optB88-vdW predicts that NaAsS2 (R-3m) (remark: doubtful: it includes the strain energy of another functional's geometry) has a formation energy per atom of -0.69 eV per atom.

rVV10 predicts that TaCu3 (Pm-3m) has an average volume per atom of 14.1 Å³/atom.

DD-r2SCANH predicts that HgHfF6 (Fm-3m) has a computed band-gap energy of 9.02 eV.

WC gives YAu2Cd (Fm-3m) a density of states within about 0.2 eV of the Fermi energy of 0.515 states/eV per atom and an average band velocity magnitude at EF of 7.443 10⁵ m/s.

rVV10 gives 2H-VS2 a total magnetic moment per atom of 0.29 μ_B/atom.

GGA-PBEsol gives CrAg8 (I4/mmm) (remark: without LO-TO splitting) a highest Γ-point phonon frequency of 186 1/cm.

rev-vdW-DF2 predicts that BaAu2SnTe4 (I222) (remark: without LO-TO splitting) has a highest Γ-point phonon frequency of 176 1/cm.

PBEsol+D3(BJ) gives CsSnFBr2 (P21/m) (at 6 GPa) an average volume per atom of 24.2 Å³/atom.